Simulation summary

Tl2VF5 [C2/c] by r²SCAN+U shifted to the HSE06 gap => refractive index at 17° from [001] at a wavelength of 589 nm 1.77, index of refraction at 589 nm along a principal axis tilted 15° from a 1.80, real part of the refractive index for E ∥ b at 589 nm 1.83
Hf1 Hg1 Se2 [R3m] by r²SCAN+rVV10 shifted to the HSE06 gap => index of refraction at 589 nm for light polarized perpendicular to the c-axis 4.52, RI at 589 nm (along c) 3.31
alpha-BP3N6 by r²SCAN shifted to the HSE06 gap => refractive index at 5° from [001] at a wavelength of 589 nm 2.03, real part of the refractive index for E ∥ b at 589 nm 2.05, 589 nm index of refraction with vibration direction approximately normal to (100) 2.09
PbTi2O6 [C2/m] by r²SCAN shifted to the HSE06 gap => index of refraction at 589 nm along a principal axis tilted 5° from a 2.46, refractive index at 589 nm nearly normal to the ab plane 2.57, real part of the refractive index for E ∥ b at 589 nm 2.63
Cr1 La2 O5 [Pnma] by r²SCAN+U shifted to the HSE06 gap => refractive index na at 589 nm 2.05, real part of the refractive index for E ∥ b at 589 nm 2.10, RI at 589 nm (along c) 2.10
H2 I1 Li1 S1 [Pmma] by r²SCAN+rVV10 shifted to the HSE06 gap => refractive index na at 589 nm 1.84, real part of the refractive index for E ∥ b at 589 nm 1.96, RI at 589 nm (along c) 2.05
Cu2CdGeSe4 [Pc] by r²SCAN shifted to the HSE06 gap => refractive index at 589 nm nearly normal to the ab plane 3.02, real part of the refractive index for E ∥ b at 589 nm 3.24, index of refraction at 589 nm along a principal axis tilted 7° from a 3.33
Bi1 Fr1 S2 [R-3m] by r²SCAN+rVV10 shifted to the HSE06 gap => index of refraction at 589 nm for light polarized perpendicular to the c-axis 3.15, RI at 589 nm (along c) 2.86